First-principles data

cubic BaMoO3, substitutional manganese impurity at the molybdenum site (Mn_Mo), 1/8 substitution; DFT (r2SCAN); unit-cell edge length a 4.058 Å; mean dopant-site bond length (CN = 6) 2.135 Å; relative change in mean atomic volume 1.517 %
Li4Rh2AlGa in P-4m2; optB88-vdW; cell volume per atom 13.4 Å^3/atom
Y4AgIn in P4/mmm, (110) slab, film thickness 5.0 Å; hybrid DFT (HSE06); electron work function 3.10 eV
La3Cu2 in I4/mmm, (101) slab, film thickness 3.6 Å; DFT (r2SCAN); γ_surf 1.00 J m⁻²
RbHoS2 in R-3m, (11-20) surface, 6.0 Å film; DFT (r2SCAN) (remark: not the ground state); ionization energy 4.25 eV
Sc2GeO5 in C2/c, neutral scandium vacancy (V_Sc) (site 3 of 3), pure-element reservoirs, 48-atom supercell; DFT (PBEsol); E_f 14.90 eV
Au12Ge in Im-3; DFT (PBEsol); density of states within about 0.4 eV of the Fermi energy 0.335 states/eV per atom
Ag4Sc4CdIn3Al4 in Immm; DFT (PBEsol); cell volume per atom 18.8 Å^3/atom
Zr6AgIn in Pm-3, neutral Zr vacancy, 32-atom cell, from the pure elements; DFT (PBEsol); E_f 2.54 eV
YPt2In in P21/m; hybrid DFT (HSE06); computed VBM–CBM gap 0.00 eV
Rh3Pt13 in Amm2, neutral Pt vacancy (site 2 of 7), 32-atom cell; DFT (r2SCAN); density of states within about 0.4 eV of the Fermi energy 1.506 states/eV per atom
6R-TaS2, substitutional cerium impurity at the tantalum site (Ce_Ta) (site 2 of 2), 1/8 substitution; r2SCAN+D3(BJ); substitution energy 0.18 eV
Sc2ZrO in P63/mmc, (10-10) slab, film thickness 13.6 Å; hybrid DFT (HSE06); computed VBM–CBM gap 0.00 eV
YRu4P12 in Im-3; DFT (PBEsol); density of states within about 0.4 eV of the Fermi energy 0.175 states/eV per atom
MoAs2 in C2/m, substitutional calcium impurity at the molybdenum site (Ca_Mo), Ca doping level: 25%; DFT (PBEsol); density of states within about 0.4 eV of the Fermi energy 0.327 states/eV per atom
Ag2PdF4 in P21/c; DFT (LDA); average electron effective mass 1.50 m_0
La5CoSn in P4/mmm, substitutional nickel impurity at the cobalt site (Ni_Co), 1/4 substitution; hybrid DFT (HSE06); density of states within about 0.4 eV of the Fermi energy 0.919 states/eV per atom
ScZrRuCo in F-43m, (110) slab, film thickness 8.9 Å; DFT (r2SCAN); electron work function 4.13 eV
Ca2PtAu in Amm2, Pd substituting for Pt, 1 in 6; DFT (PBEsol); density of states within about 0.4 eV of the Fermi energy 0.384 states/eV per atom
A15 W3Si, substitutional germanium impurity at the silicon site (Ge_Si), Ge doping level: 25%; DFT (LDA); density of states within about 0.4 eV of the Fermi energy 0.416 states/eV per atom
Sc4IrPt2Zn in R-3m, substitutional zirconium impurity at the scandium site (Zr_Sc) (8-fold site), 1/16 substitution; vdW-DF-C09 (remark: doubtful: it includes the strain energy of another functional's geometry); substitution energy 0.64 eV
LaYIn6 in P4/mmm, substitutional thallium impurity at the indium site (Tl_In) (next to 8 In, 2 La and 2 Y), 1/24 substitution; DFT (LDA) (remark: doubtful: it includes the strain energy of another functional's geometry); substitution energy 0.20 eV
La3FeGa3Ge2 in P31m, neutral hydrogen interstitial (H_i), 27-atom supercell; DFT (r2SCAN) (remark: doubtful); net spin magnetic moment per cell 5.292 Bohr magnetons
RuCoCu2 in P4/mmm, (110) slab, film thickness 5.3 Å; DFT (PBEsol); electron work function 4.80 eV
WIrRh in P21/m, (010) surface, 4.3 Å film; hybrid DFT (HSE06) (remark: doubtful: it includes the strain energy of another functional's geometry); γ_surf 2.65 J m⁻²
Rh2O3(II)-type Fe2O3, substitutional selenium impurity at the oxygen site (Se_O) (site 1 of 2), 1/24 substitution; DFT (r2SCAN); largest on-site spin moment 4.047 Bohr magnetons
Au3Ag2In4 in P3m1; optB88-vdW; density of states within about 0.4 eV of the Fermi energy 0.356 states/eV per atom
Sc3Zr in P4/mmm; vdW-DF2 (remark: doubtful: it includes the strain energy of another functional's geometry); formation energy 0.03 eV/atom
Co4NiIn5 in P4/mmm, (110) surface, 4.4 Å film; DFT (PBEsol); density of states within about 0.2 eV of the Fermi energy 1.081 states/eV per atom; spin polarization near the Fermi level -44.50 %; largest on-site spin moment 1.627 Bohr magnetons
ZrTiMo2Si4 in Pmm2, neutral Si vacancy (next to 3 Mo, 6 Si, 2 Ti and 1 Zr), 32-atom cell; DFT (r2SCAN); average outward displacement of the defect's nearest neighbors -0.016 Å; largest atomic shift in the host crystal 0.359 Å
Fe3Pt2Ni3 in Pmmm, neutral iron vacancy (V_Fe) (site 1 of 3), 32-atom supercell; DFT (r2SCAN); density of states within about 0.4 eV of the Fermi energy 0.609 states/eV per atom; spin polarization near the Fermi level -54.11 %; net spin magnetic moment per cell 46.56 Bohr magnetons; largest on-site spin moment 3.317 Bohr magnetons
Fe2CoPd3 in P4/mmm, (110) slab, film thickness 5.6 Å; DFT (PBEsol); electron work function 4.77 eV